Within r2SCAN+rVV10, the reaction OH* + phenol → OPh* + H2O (surface group's replacement) on α-cristobalite SiO2(101) with 4.9 single silanols per nm² (1.63 nm² cell) is found to have a zero-point correction to the activation barrier (from the adsorbed state) of -0.11 eV, a zero-point correction to the transition-state energy (relative to the separated reactants) of -0.07 eV, a zero-point correction to the adsorption energy before reaction of 0.04 eV and a zero-point correction to the reaction energy (from the separated reactants to the separated products) of -0.06 eV.